We ran PBEsol on hexagonal Tl$_{3}$CO$_{3}$F (space group P6$_{3}$/m) and found that its electron effective mass is 0.82 electron masses. When tetragonal Fe$_{2}$AlSi (space group P4/mmm) (-3.6% biaxial strain in the (100) plane) is calculated with HSE06 (remark: without LO-TO splitting), the highest zone-center phonon is 472 cm⁻¹. When tetragonal Rb$_{2}$RuO$_{2}$Cl$_{4}$ (space group I4/mmm) is calculated with HSE06, the theoretical band gap is 3.1 eV. We ran HISS on orthorhombic MgPt$_{5}$ (space group Cmmm) and found that its theoretical band gap is 0.0 eV.